DFT results

With transition-state theory on r2SCAN+rVV10 (no better than guessing on published processes), we obtain for the initial uptake of trimethylaluminium after the inhibitor aniline (100 Pa; a full layer wherever it stays) on bare W(110) surface relative to amorphous SiO2 with 4.1 OH nm⁻² (at 10 Pa precursor) (remark: this method missed its lab check on sticking probabilities; first steps on ideal surfaces, not a film's selectivity; one patch of a glass that a learned potential made; the limits are for a further step that takes 1 s or no time; the slab has a lower form; this approach missed its lab check on selectivity; uptake on W(110) is rough) a lower limit of log10 of the uptake rate on W(110) over that on SiO2 (250 °C) of -1.8, a lower limit of log10 of the uptake rate on W(110) over that on SiO2 (350 °C) of -4.6, a upper limit of log10 of the uptake rate on W(110) over that on SiO2 (250 °C) of 0.0 and a upper limit of log10 of the uptake rate on W(110) over that on SiO2 (350 °C) of 0.0.